T-phase (P4mm) bulk PbTiO3, at -2% biaxial strain in its (001) plane / r²SCAN+rVV10 (remark: not checked against measurements) / edge a of its 5-atom cell 3.801 Å / edge b of its 5-atom cell 3.801 Å / edge c of its 5-atom cell 4.436 Å